gaseous RuH2F (name: fluorodihydridoruthenium) was studied in binary-encounter-Bethe (BEB) theory on G0W0 levels//ωB97X-D3(BJ) (remark: not checked against measurements; a species has a lower, rearranged form), where its k_iz (Maxwellian, T_e = 2 eV) equals 2.6e-16 m³/s, its k_iz (Maxwellian, T_e = 3 eV) equals 2e-15 m³/s, its k_iz (Maxwellian, T_e = 5 eV) equals 1.2e-14 m³/s and its k_iz (Maxwellian, T_e = 10 eV) equals 6e-14 m³/s.

Within r²SCAN on r²SCAN+rVV10 geometries, a surface C atom (bonded to 3 H, and to F of the adsorbate; 3.1 Å above the adsorbate-free surface's top heavy atom) beside reacted XeF2 (split into Xe (with no bond to the surface), CH3F (with CH3 from the slab, with no bond to the surface) and F (on Si)) on Si(111) surface with each topmost Si atom capped by one CH3 (coverage 0.87 per nm²) (remark: other products may be lower) is found to have a ground-state Bader charge of C of 0.50 e.

A surface O atom (bonded to 2 Zn, and to Si of the adsorbate; level with the adsorbate-free surface's top heavy atom) beside reacted SiH4 (split into SiH3 (on O) and H (on Zn)) on bare wurtzite ZnO(10-10) (coverage 0.75 per nm²) was studied in r²SCAN+rVV10 (remark: other products may be lower), where its oxygen–zinc bond length equals 2.03 Å and its distance from surface O to the bonded Si atom of the adsorbate equals 1.65 Å.

An O atom (bonded to 1 In and 2 Ga; 3.38 Å from the defect) at an O vacancy holding two H (charge +2; as one H on metal and a hydroxyl; the missing O was bonded to 2 In and 1 Ga; nearest metals Ga at 1.9 Å, In at 2.2 Å, In at 2.2 Å, In at 3.4 Å and In at 3.7 Å) in amorphous indium-gallium oxide (2:1 In:Ga) was studied in LAK on r²SCAN geometries (remark: such values missed their lab check; a learned potential made the glass), where its C_Q (e²qQ/h) of ¹⁷O equals 3.94 MHz.

the reactant complex of the gas-phase ligand exchange ScHBr2 + SiH4 → ScH2Br + SiH3Br (singlet) was studied in ωB97X-D3(BJ), where its ΔS with respect to the free reactants at 298 K and 1 bar equals -127.8 J/(mol K), its length of the additional Sc-Si bond between the two reactants equals 2.91 Å, its MBO of the extra Sc–Si bond between the two reactants equals 0.26, its length of the additional Sc-H bond between the two reactants equals 2.30 Å, its MBO of the extra Sc–H bond between the two reactants equals 0.14 and its net charge of the first reactant fragment from Hirshfeld population analysis equals -0.23 e.

A defect pair of N replacing S and Nb replacing Mo (NS–NbMo) in molybdenite (molybdenum(IV) sulfide) (P63/mmc) (2H polytype, at the measured lattice, charge -1, Cs symmetry) was studied in PBEsol, where its ⟨d(N–Mo)⟩ over 2 Mo neighbors of the defect N equals 1.998 Å.

The etch step *AlCl + HCl(g) → *AlCl-Cl + H (on 1 Cl) (HCl splitting its H-Cl bond; once the site has reacted with 1 HCl) on amorphous-phase Al2O3 with a clean, unfunctionalized surface (at a site with one Al that starts bonded to O at 1.71, O at 1.79, O at 1.82 and Cl at 2.11 Å, 1.11 nm² cell) was studied in HSE06-D3(BJ)//r²SCAN+rVV10 (remark: not checked against measurements; a lower path may exist; one patch of a glass that a learned potential made; other bonds change too; the product isn't quite the equation's), where its E_a,rev equals 0.76 eV.

Within DD-r²SCAN, Al on Zn's site next to a vacancy of Ga in InGaZnO4 (P2/m) (with its cations ordered, net spin 1 μB at charge +1 and 0 μB at charge 0) (remark: one charge is never the lowest (negative U); such barriers missed their lab check, and real ones can be far lower) is found to have a classical e⁻ capture barrier (CCD curve crossing, q_initial = +1) of 0.01 eV, a non-radiative electron-capture barrier by Marcus theory, starting from charge state +1 of 0.02 eV and a Marcus barrier for hole capture in charge state 0 of 0.07 eV.

Within rev-vdW-DF2, CF adsorbed on Ru(0001) precovered with 5.9 N per nm² (1.02 nm² cell) (remark: this method missed its lab check on clean surfaces) is found to have a formation energy taking CH4(g), HF(g) and H2(g) as reference states of 1.57 eV and an E_ads − E_ads(clean surface), positive if weaker of 0.53 eV.

Within r²SCAN+rVV10, K replacing Cd (KCd) in sphalerite-type cadmium telluride is found to have a Bader charge of the K atom in charge state -1 of 0.74 e.

A surface Hf atom (bonded to 6 O, and to O of the adsorbate; 1.1 Å below the adsorbate-free surface's top heavy atom) beside intact adsorbed MoO2Cl2 on hydroxylated m-HfO2(001) at a bridging OH coverage of 7.6 nm⁻² (coverage 0.95 per nm²) was studied in PBEsol ΔSCF on r²SCAN+rVV10 geometries (remark: its lab check passed, but had no case like this; less sure for a transition metal in a compound), where its Hf 4f7/2 binding energy shift relative to the substrate peak equals 0.36 eV.

Vacancy-mediated migration of Ru in AlOs (Pm-3m) (on Al's site, paired with a vacancy of Al) was studied in PBEsol on r²SCAN geometries (remark: not checked against measurements; in the lowest pair an atom of Os has filled the Al vacancy and left its own site empty), where its solute–vacancy binding energy (positive = attractive) equals 0.94 eV.

Diffusion of the Ca(Sc)-V(Sc) complex in cubic scandium(III) oxide (path: the lowest for long-range travel, charge -4) was studied in r2SCAN (remark: the pair may not be bound; not checked against measurements), where its E_mig equals 2.47 eV.

Within HISS, Ge on Si's site next to Sn on Si's site in alpha-quartz SiO2 (P3221) (net spin 1 μB at charge -1 and 0 μB at charge -2) (remark: the same atoms are lower as another defect; this method missed its lab check) is found to have a (2-/-) level relative to the valence band maximum of 7.28 eV and a (2-/-) level's depth below the conduction band minimum of 1.70 eV.

a bilayer of GaSe-type GaInTe2 (Te-Ga-In-Te from the bottom) on GaSe-type GaInTe2 (Te-In-Ga-Te from the bottom) in AbbA BccB stacking (sites lettered from the bottom, anions in capitals) was studied in optB86b-vdW (remark: not checked against measurements), where its dipole potential step (upper vacuum relative to lower vacuum) equals -57.9 mV, its interlayer shear mode frequency in the rigid-layer approximation equals 13.0 cm^-1, its interlayer breathing mode frequency in the rigid-layer approximation equals 20.7 cm^-1 and its difference in mean electrostatic potential at the atomic sites (upper layer minus lower) equals -59.3 mV.

The reaction N-Zr(C5H5)(NMe2)2* + N2H4 → N-Zr(C5H5)(NMe2)(NHNH2)* + HNMe2 (co-reactant's ligand exchange; following N-H* + ZrCp(NMe2)3 → N-Zr(C5H5)(NMe2)2* + HNMe2; the grafted Zr is bonded to one NH of the surface) on β-Si3N4(0001) with 6.0 NH2 and 6.0 NH per nm² (1.50 nm² cell) was studied in rev-vdW-DF2//r²SCAN+rVV10 (remark: r2SCAN+rVV10 missed its lab check on barriers), where its barrier height ΔE‡ referenced to the adsorbed reactant state equals 0.81 eV, its ΔE_TS (vs. separated reactants) equals 0.34 eV, its reverse barrier from the adsorbed products equals 0.40 eV and its overall barrier E_b (biggest climb from any state to a downstream state, up to and including desorption) equals 0.81 eV.

TaCl5 on fluorinated monoclinic ZrO2(-111) with 18.0 F/nm² (coverage 0.75 per nm², intact) was studied in r²SCAN+rVV10 (remark: the surface is metastable, as it has a lower form; a bond of the surface opens), where its shortest Cl(adsorbate)-Zr(surface) bond length equals 2.65 Å, its shortest Ta(adsorbate)-F(surface) bond length equals 2.12 Å and its largest change in Ta–Cl bond distance upon adsorption equals 0.254 Å.

Within r²SCAN+rVV10//rev-vdW-DF2, SiH3SiH2SiH2 adsorbed on Si-terminated NbSi2(10-12) precovered with 7.8 CH3 per nm² (1.53 nm² cell) (remark: the same calculation in rev-vdW-DF2 missed its lab check on clean surfaces; the surface itself rearranges; an adsorbed state may be short-lived; may include a further rebuilding of the surface) is found to have a formation energy referenced to gas-phase SiH4 and H2 of 0.07 eV and an E_ads − E_ads(clean surface), positive if weaker of 1.82 eV.

Interstitial Cl in rhombohedral LaAlO3 (R-3c) was studied in r2SCAN, where its Cl–O nearest-neighbour bond length for charge +3 equals 1.85 Å.

An O atom (neighbours Ga at 1.81 Å (which has 4 O), Ga at 1.92 Å (5 O), In at 2.15 Å (6 O)) in amorphous multicomponent oxide with In, Ga and Zn cations in a mole ratio of 1:4:1 (defect-free, quenched sample 6, 1 eV broadening, energy scale calibrated to ZnO's measured peak) was studied in r²SCAN with half a core hole (remark: such values missed their lab check; a learned potential made the glass), where its O K-edge absorption onset at a cross section of 0.25 Mb equals 532.27 eV, its absorption-weighted mean photon energy ⟨E⟩ at the O K edge from 528 to 548 eV equals 539.10 eV, its 1st peak energy in O K-XANES (of 4 peaks) equals 534.6 eV, its O K-edge absorption peak energy (2nd of 4 peaks) equals 537.0 eV, its O K-edge photoabsorption peak location (no. 3 of 4) equals 539.8 eV and its O K-edge XAS peak position (4th of 4 peaks) equals 542.8 eV.

Within DD-r²SCAN, Ge replacing Zn (GeZn) in cubic zinc telluride (in its lowest form at each charge) (remark: not checked against measurements) is found to have a principal value of the isotropic elastic dipole tensor, P, for q = +2 and E_F = E_VBM (positive = expansive) of 4.7 eV.

An ordered monolayer of the alkyne C12H5F17 (R-C≡CH → RCC* + ½ H2, R = 1H,1H,2H,2H-perfluorodecyl) on adsorbate-free Ta(110) surface (3.26 molecules per nm², 1 per cell) was studied in BEEF-vdW on rev-vdW-DF2 geometries (remark: not checked against measurements), where its energy change per molecule on reaction of the gas with the uncoated surface (negative if energy is released) equals -4.49 eV and its bare-surface work function Φ_0 equals 4.99 eV.

Within r²SCAN on HSE06 geometries, Sb replacing N (SbN) in wurtzite aluminum nitride (P63mc) (charge -1, spin 1/2, about Cs symmetry, nucleus: Al with 4 N at 1.90 to 1.94 Å, 3.24 Å from the atom with the most spin) is found to have a quadrupole coupling constant C_Q(²⁷Al) of 4.42 MHz and a spin-up minus spin-down electron count in the atom's Voronoi cell of 0.010 electrons.

Within transition-state theory with Eckart tunneling on CCSD(T)//ωB97X-D3(BJ), the vapor-phase conversion of MoO2I2 and SiCl4 into MoO2ClI and SiCl3I by exchange of ligands (remark: not checked against measurements; its basis overbinds saddles with such heavy atoms, so the barrier is probably too low) is found to have a log10 rate constant (cm3 molecule-1 s-1, 100 °C, high-P limit) of -33.6, a log10 rate constant (cm3 molecule-1 s-1, 200 °C, high-P limit) of -29.7, a log10 rate constant (cm3 molecule-1 s-1, 300 °C, high-P limit) of -27.2 and a log10 rate constant (cm3 molecule-1 s-1, 400 °C, high-P limit) of -25.3.